Calculated properties

- bulk AlP (F-43m) in which 3.12% of the aluminum sites are occupied by zinc (impurity density 7.6×10²⁰ cm⁻³), periodic array of neutral dopants, at the undoped r2SCAN lattice, no spin-orbit coupling: DFT (r2SCAN) (remark: the same calculation in HSE06 missed its lab check) calculated shift in band-gap energy when the undoped host is given as many holes, balanced by a uniform negative background charge 0.027 eV, optical mass m_opt with the acceptors replaced by host atoms and jellium at the same hole count 0.645 m_e, unscreened plasma energy of the undoped host at the same hole concentration with a jellium background 1.27 eV
- bulk GaP (F-43m) in which 3.12% of the phosphorus sites are occupied by tellurium (impurity density 7.7×10²⁰ cm⁻³), periodic array of neutral dopants, at the undoped r2SCAN lattice, no spin-orbit coupling: TASK on r2SCAN geometries (remark: the same calculation in HSE06 missed its lab check) calculated band gap change of the undoped host at the same electron concentration in a jellium background -0.023 eV
- GaSb (F-43m) with Mg on 1.56% of the Ga sites (2.7×10²⁰ cm⁻³), periodic array of neutral dopants, at the undoped r2SCAN+rVV10 lattice, no spin-orbit coupling: LAK on r2SCAN geometries (remark: the same calculation in HSE06 missed its lab check) calculated shift in band-gap energy when the undoped host is given as many holes, balanced by a uniform negative background charge -0.003 eV, blue shift of the absorption edge of the undoped host at the same hole concentration in jellium 0.317 eV, optical mass m_opt with the acceptors replaced by host atoms and jellium at the same hole count 0.311 m_e, unscreened plasma energy of the undoped host at the same hole concentration with a jellium background 1.10 eV
- GaAlAs2 (space group P-4m2) in which Zn replaces 6.25% of the Ga atoms (6.8×10²⁰ cm⁻³), ordered alloy, periodic array of neutral dopants, at the undoped r2SCAN lattice, no spin-orbit coupling: LAK on r2SCAN geometries (remark: the same calculation in HSE06 missed its lab check) calculated shift in band-gap energy when the undoped host is given as many holes, balanced by a uniform negative background charge 0.009 eV, blue shift of the absorption edge of the undoped host at the same hole concentration in jellium 0.226 eV, optical mass m_opt with the acceptors replaced by host atoms and jellium at the same hole count 0.500 m_e, unscreened plasma energy of the undoped host at the same hole concentration with a jellium background 1.37 eV
- bulk CdTe (F-43m) in which 3.12% of the tellurium sites are occupied by phosphorus (impurity density 4.5×10²⁰ cm⁻³), periodic array of neutral dopants, at the undoped r2SCAN+rVV10 lattice, no spin-orbit coupling: TASK on r2SCAN geometries (remark: the same calculation in HSE06 missed its lab check) calculated shift in band-gap energy when the undoped host is given as many holes, balanced by a uniform negative background charge 0.016 eV, blue shift of the absorption edge of the undoped host at the same hole concentration in jellium 0.257 eV, optical mass m_opt with the acceptors replaced by host atoms and jellium at the same hole count 0.622 m_e, unscreened plasma energy of the undoped host at the same hole concentration with a jellium background 1.00 eV
- In2O3 (space group Ia-3) with 6.25% of the In atoms replaced by Se (1.9×10²¹ cm⁻³), periodic array of neutral dopants, site beside 6 O, at the undoped r2SCAN lattice, site symmetry 1, no spin-orbit coupling: DFT (r2SCAN) (remark: the same calculation in HSE06 missed its lab check; another form is close in energy, and other methods may prefer it) calculated band gap change of the undoped host at the same electron concentration in a jellium background -0.041 eV, upward shift of the absorption onset energy (pristine host, same electron density, uniform neutralising background) 1.685 eV, electron optical mass in the jellium-doped pure host at equal carrier density 0.462 m_e, unscreened ħω_p (undoped host, same electron count, jellium background) 2.39 eV
- cadmium-doped γ-InSe, R3m, with Cd substituting for 6.25% of the In atoms (1.1×10²¹ /cm³), bulk layered crystal, periodic array of neutral dopants, site beside 3 Se and 1 In (in its layer's lower half, along z), at the undoped r2SCAN+rVV10 lattice, site symmetry 3m, no spin-orbit coupling: TASK on r2SCAN+rVV10 geometries (remark: the same calculation in HSE06 missed its lab check; another form is close in energy, and other methods may prefer it) calculated shift in band-gap energy when the undoped host is given as many holes, balanced by a uniform negative background charge 0.036 eV, blue shift of the absorption edge of the undoped host at the same hole concentration in jellium 0.928 eV, optical mass m_opt with the acceptors replaced by host atoms and jellium at the same hole count 0.699 m_e, unscreened plasma energy of the undoped host at the same hole concentration with a jellium background 1.45 eV
- SiGe (F-43m) at 6.25% Zn occupancy of the Si site (1.5×10²¹ Zn atoms per cm³), ordered alloy, periodic array of neutral dopants, at the undoped r2SCAN lattice, no spin-orbit coupling: TASK on r2SCAN geometries (remark: the same calculation in HSE06 missed its lab check) calculated shift in band-gap energy when the undoped host is given as many holes, balanced by a uniform negative background charge 0.070 eV, optical mass m_opt with the acceptors replaced by host atoms and jellium at the same hole count 0.367 m_e, unscreened plasma energy of the undoped host at the same hole concentration with a jellium background 3.32 eV
- cubic SrTiO3 (Pm-3m) doped with Cl on 2.08% of the O sites (1.0×10²¹ cm⁻³), periodic array of neutral dopants, at the undoped r2SCAN lattice, no spin-orbit coupling: TASK on r2SCAN geometries (remark: the same calculation in HSE06 missed its lab check; forms that distort the whole host were lower) calculated band gap change of the undoped host at the same electron concentration in a jellium background 0.101 eV, electron optical mass in the jellium-doped pure host at equal carrier density 0.763 m_e, unscreened ħω_p (undoped host, same electron count, jellium background) 1.38 eV
- N-doped 2H-WS2 (P63/mmc) with 1% of S sites substituted (3.7×10²⁰ cm⁻³), bulk layered crystal, periodic array of neutral dopants, at the undoped r2SCAN+rVV10 lattice, no spin-orbit coupling: LAK on r2SCAN+rVV10 geometries (remark: the same calculation in HSE06 missed its lab check) calculated shift in band-gap energy when the undoped host is given as many holes, balanced by a uniform negative background charge 0.002 eV, optical mass m_opt with the acceptors replaced by host atoms and jellium at the same hole count 0.692 m_e, unscreened plasma energy of the undoped host at the same hole concentration with a jellium background 0.856 eV
- cubic SrTiO3 (Pm-3m) with Sb on 12.5% of the Ti sites (2.1×10²¹ cm⁻³), periodic array of neutral dopants, at the undoped r2SCAN lattice, no spin-orbit coupling: DFT (r2SCAN) (remark: the same calculation in HSE06 missed its lab check; forms that distort the whole host were lower) calculated band gap change of the undoped host at the same electron concentration in a jellium background 0.177 eV, electron optical mass in the jellium-doped pure host at equal carrier density 0.790 m_e, unscreened ħω_p (undoped host, same electron count, jellium background) 1.91 eV
- Te_P-doped InAlP2 (P-4m2) at 1.56% site fraction, 3.4×10²⁰ Te/cm³, ordered alloy, periodic array of neutral dopants, at the undoped r2SCAN lattice, no spin-orbit coupling: LAK on r2SCAN geometries (remark: the same calculation in HSE06 missed its lab check) calculated band gap change of the undoped host at the same electron concentration in a jellium background 0.001 eV
- bulk AlP (F-43m) in which 1.56% of the phosphorus sites are occupied by tellurium (impurity density 3.8×10²⁰ cm⁻³), periodic array of neutral dopants, at the undoped r2SCAN lattice, no spin-orbit coupling: TASK on r2SCAN geometries (remark: the same calculation in HSE06 missed its lab check) calculated band gap change of the undoped host at the same electron concentration in a jellium background -0.026 eV, electron optical mass in the jellium-doped pure host at equal carrier density 0.371 m_e, unscreened ħω_p (undoped host, same electron count, jellium background) 1.19 eV